First-principles data

formula  symmetry  system  experiment  functional  remark  result
ordered Mg$_{0.5}$Cd$_{0.5}$Te  P$\bar{3}$m1, trigonal  superlattice with a 3 + 3 repeat  -  DFT-r2SCAN  -  D(E) averaged from about 0.4 eV below to about 0.4 eV above E$_{F}$ 0.121 states/eV per atom
LaOH  F$\bar{4}$3m, cubic  -  -  DFT-PBEsol  -  ρ$_{calc}$ 5.845 g/cm^3; average distance from each atom to its closest neighbor 2.432 Å; length of lattice vector a 5.617 Å; average bond length from La to its 8 closest atoms 2.432 Å
MnFeIr4Co2  Pmmm  1 + 1 superlattice  -  PBEsol+DMFT  -  largest long-lived d-shell local moment in the paramagnetic state 1.959 Bohr magnetons; largest instantaneous d-shell magnetic moment 2.702 Bohr magnetons; quasiparticle mass enhancement factor m*/m$_{b}$ 2.569
MgZnC  P4/nmm, tetragonal  superlattice with a 1 + 1 repeat  -  TM  -  formation enthalpy 0.4 eV/atom
indium monophosphide  P4$_{2}$/mnm, tetragonal  -  InP (F-43m): electron mass 0.077 m_e (at Γ)  DFT-r2SCAN  -  m$_{e}$* 0.09 m₀
NiIr$_{2}$Si$_{2}$  P$\bar{3}$m1, trigonal  -  -  AM05  -  D(E) averaged from about 0.4 eV below to about 0.4 eV above E$_{F}$ 0.454 states/eV per atom
ordered Mg$_{0.75}$Zn$_{0.25}$Se  P$\bar{4}$3m, cubic  -  -  DFT-HSE06  -  formation enthalpy -1.3 eV/atom
Lu$_{2}$H$_{2}$ClI$_{3}$  P3m1, trigonal  -  -  rVV10  doubtful  m$_{e}$* 0.81 m₀
Nb$_{4}$Co$_{4}$InGa  Pmc2$_{1}$, orthorhombic  superlattice with a 2 + 2 repeat  -  MACE-MPA-0 (machine-learned potential)  -  G$_{Hill}$ 62.34 GPa; polycrystalline Young's modulus (Hill) 168.5 GPa; VRH Poisson's ratio 0.351; isotropic aggregate V$_{P}$ 5.561 km s⁻¹; polycrystalline transverse sound velocity 2.664 km s⁻¹; elastic Debye temperature θ$_{D}$ 361.9 K
PtAuAg$_{2}$  R$\bar{3}$m, rhombohedral  superlattice with a 4 + 4 repeat  -  DFT-PBEsol  -  D(E) averaged from about 0.4 eV below to about 0.4 eV above E$_{F}$ 0.360 states/eV per atom
ordered Mo$_{0.5}$W$_{0.5}$N$_{2}$  P$\bar{6}$m2, hexagonal  superlattice with a 1 + 1 repeat  -  SCAN  -  atomic volume 9 Å^3/atom
CrNi$_{4}$  I4/m, tetragonal  -  -  DFT-PBEsol  -  atomic volume 10 Å^3/atom